Simulation summary

marcasite-type FeP2 (space group Pnnm), (101) surface, ending in P over Fe, from the bulk band edges by r²SCAN => electron affinity 4.5 eV
Rh2O3(II), (0 0 1) face, outermost layer a half-occupied layer of O, subsurface O and Rh, from the bulk band edges by HSE06 => electron affinity 4.9 eV